DFT results

compound, space group, system, functional, remark, result
the gas-phase ligand exchange Ti(CH3)Cl3 + SiCl4 → TiCl4 + SiCl3CH3, -, -, ωB97X-D3(BJ), -, d(Ti–Cl) of the new bond in the first product 2.16 Å; MBO(Ti–Cl) for the new bond in the first product 1.20; Hirshfeld charge q(Ti) in the first product 0.42 e; length of the newly formed Si–C bond in the second product 1.84 Å; Mayer bond order of the new Si-C bond in the second product 1.18; Si Hirshfeld charge (product 2) 0.36 e
zinc-blende GaAs, F-43m, "interstitial Ta, charge +1, spin 1, about C3v symmetry, nucleus: Ga with 4 As at 2.38 to 2.55 Å and 1 Ta at 2.69 Å, 2.69 Å from the atom with the most spin, mean of 3 alike", DFT-HSE06, the isotropic part lacks core polarization, ⁶⁹Ga isotropic hyperfine coupling -32.0 MHz; Ga-69 dipolar hyperfine constant A_dip (A∥ = A_iso + 2A_dip) 4.33 MHz
vapor-phase ligand metathesis of SiF4 with AlI3 giving SiF3I and AlFI2, -, -, transition-state theory with Eckart tunneling on PW6B95-D3(BJ)//ωB97X-D3(BJ), not checked against measurements, "log10 rate constant (cm3 molecule-1 s-1, 100 °C, high-P limit) -19.9; log10 rate constant (cm3 molecule-1 s-1, 200 °C, high-P limit) -18.7; log10 rate constant (cm3 molecule-1 s-1, 300 °C, high-P limit) -17.9; log10 rate constant (cm3 molecule-1 s-1, 400 °C, high-P limit) -17.4"
polar orthorhombic (Pca21) ZrO2 with N on 3.12% of the anion sites and compensating vacancies on 1.56% of the O sites, -, "Zr32O61N2 supercell of a (001) film at -2% biaxial strain, uniform switching path through the tetragonal structure", DFT-PBEsol, not checked against measurements, "transition-state energy for polarization switching, relative to the initial polar state 31.9 meV per formula unit; energy of the polarization-reversed state with respect to the starting state, for a fixed dopant arrangement 13.0 meV per formula unit; ½ΔP on switching, c-axis component 55.6 μC/cm²"